First-principles data

monoclinic Nb2ReWSe8 (space group Cm) by r²SCAN+rVV10 (remark: doubtful: it includes the strain energy of another functional's geometry) => ΔE_mix vs. Pm NbReSe4 and Pm NbWSe4 -4.240 meV per atom
inverse perovskite Ca3SnO by DFT-HSE06 => computed electronic band gap 0.4 eV
monoclinic Cd2Ge2PSb3 (space group C2) by DFT-r2SCAN => arithmetic mean of the Voigt and Reuss shear moduli 25.51 GPa, Young's modulus (Voigt–Reuss–Hill average) 65.74 GPa, ν_VRH 0.288, longitudinal wave speed c_L in a polycrystal 3.959 km/s, v_t (polycrystal) 2.159 km/s, θ_D from the mean sound velocity 233.2 K
orthorhombic Na2NiVF7 (space group Imma), neutral vacancy on the Ni sublattice, supercell of 44 atoms by r²SCAN+rVV10 (remark: not the ground state) => computed widest gap in the density of states around E_F 0.719 eV, computed HOMO-LUMO energy gap ΔE_HL 0.000 eV
monoclinic Cu5Sb(010) slab (space group C2/m), 7.5-Å-thick slab by DFT (LDA) (remark: doubtful: it includes the strain energy of another functional's geometry) => γ_surf 1.3 J m-2
monoclinic Fe2Co3Pt4(001) slab (space group C2/m), 22.5-Å-thick slab by DFT-PBEsol => γ_surf 2.7 J m-2
orthorhombic TaMoCo5Pt (space group Amm2) by DFT-PBEsol => DOS near E_F (about ±0.4 eV) 0.870 states/eV per atom, spin polarization around the Fermi energy -6.90 %, max. atomic spin moment m_s 0.488 μB
rhombohedral Ga7P6As (space group R3), Si atom occupying a Ga lattice site (site 3 of 3), on 1 of 14 sublattice sites by r²SCAN+D3(BJ) => ΔE_sub 1.7 eV
hexagonal CuF3 (space group P6322), Zn atom occupying a Cu lattice site, on 1 of 6 sublattice sites by r²SCAN+D4 => net spin magnetization integrated over the cell 1 μB, max. atomic spin moment m_s 1.131 μB
monoclinic ThSe2Cl2 (space group C2/m) by rVV10 (remark: without LO-TO splitting) => highest-frequency Γ mode without LO–TO splitting 264 cm⁻¹
rhombohedral ZnAl2SnO6 (space group R3), neutral vacancy on the Al sublattice (site 1 of 2), supercell of 40 atoms by DSH (remark: doubtful) => computed widest gap in the density of states around E_F 2.717 eV
monoclinic La2Ir2ZnPd (space group C2/m) by DFT-HSE06 => cell volume per atom 19 A^3/atom